DFT results

crystal	space group	method	remark	longitudinal acoustic velocity (polycrystalline average) [km s⁻¹]	transverse sound velocity vt of the polycrystalline aggregate [km s⁻¹]	Debye temperature derived from elastic moduli [K]
half-Heusler AlGeLi	-	PBEsol	-	6.173	3.885	489.7
La3OSn	No. 221	SevenNet-0 (machine-learned potential)	-	3.494	1.427	162.2
Ca6HfS8	No. 225	PET-OMat-S (machine-learned potential)	-	5.613	3.320	377.9
ordered Mg0.5Cd0.5SiSb0.5P1.5	No. 1	PBEsol	-	5.422	2.878	338.2
KN2P	No. 227	PET-MAD-S 1.6 (machine-learned potential)	-	10.22	5.966	843.4
AsMgSbSr2	No. 36	PBEsol	-	4.061	2.359	249.2
AlGa2Pt9	No. 164	PBEsol	-	4.591	2.336	318.4
half-Heusler PtSnTi	No. 216	r²SCAN	-	4.827	2.495	307.5
IrRuW2	No. 65	PBEsol	-	5.558	3.047	413.5
In3Pb	Pm-3m	BEEF-vdW	-	2.309	0.994	107.6
InPdTi6	No. 200	PET-MAD-S 1.6 (machine-learned potential)	-	5.530	3.008	389.4
LiRhSiTi	No. 216	PET-OMAD-S (machine-learned potential)	-	6.481	3.490	493.8
Ca2La4PdPt5	No. 139	PBEsol	-	3.315	1.577	186.8
Ba4Se3Sr2Te3	No. 2	PBEsol	-	3.575	2.041	203.6
NiCo2Pd	P4mm	PBEsol	-	5.984	3.203	471.0
ordered In0.25Ga0.25Al0.5Sb	No. 8	HSE06	-	4.344	2.493	263.6
MnNb2Pt4V	No. 65	PBEsol	-	5.292	2.928	395.9
Ni2W	No. 63	PBEsol	-	5.520	2.771	404.2
NiSbSe	No. 31	PBEsol	-	4.643	2.413	301.4
CdHg2Mg3Se2Te4	No. 1	PBEsol	doubtful: it relaxed to a cell whose proportions differ from the given one's by over 8%	3.275	1.553	164.8
ordered In0.5Ga0.25Al0.25P0.75Sb0.25	No. 8	PBEsol	-	4.951	2.729	310.8
ordered Ca0.25Ba0.75	No. 225	PET-OMAD-S (machine-learned potential)	-	2.150	1.201	106.1
NbRhSn half-Heusler	-	PET-OMAD-S (machine-learned potential)	-	5.184	2.736	340.5
FeNbV2	No. 225	SevenNet-0 (machine-learned potential)	-	5.751	2.093	297.0